Computed values

HSE06 at r2SCAN's lattice predicts that the carbon–vacancy complex (C_Si–V_N) in β-Si3N4 (q = +3, point group Cs) has an average C–N bond length over 3 bonds to the defect C of 1.388 angstrom.